First-principles data

Ag4AsSe4Cl [I-4] (temperature: 600) was studied in PET-MAD, anharmonic (SCPH), on a structure that the potential relaxed and DFT didn't, where its lowest static frequency in the superlattice at 600 K by SCPH in a learned potential equals 17 cm⁻¹, its static frequency of the softest mode that doubles the cell at 600 K by SCPH in a learned potential equals 17 cm⁻¹, its static frequency of the lowest optical mode at Γ at 600 K by SCPH in a learned potential equals 25 cm⁻¹, its anharmonicity σ, with zero-point motion, at 600 K by SCPH in a learned potential equals 0.50, its volume at 600 K by SCPH in a learned potential equals 25.60 Å³ per atom and its vibrational free energy at 600 K by SCPH in a learned potential equals -226.4 meV per atom.